Calculated properties

full-Heusler TiFe2Ge in Fm-3m by PET-OMat-S (machine-learned potential) => polycrystalline longitudinal elastic wave velocity v_l 6.849 km s⁻¹, aggregate shear-wave velocity V_S 3.975 km s⁻¹, Debye characteristic temperature from elastic data 572.3 K